Calculations on Ra3PuSe7 in Imm2 with r2SCAN+rVV10 yield an average Bader volume per Ra atom of 31.1 Å^3, an average Bader volume per Pu atom of 19.8 Å^3 and an average Bader volume per Se atom of 34.5 Å^3.